Calculated properties

- Na₂ScInS₄ (R3̄m, rhombohedral): r2SCAN meta-GGA calculated E_g 2.22 eV
- SrGe₃Se₄ (R3m, rhombohedral): B3LYP calculated E_g 1.95 eV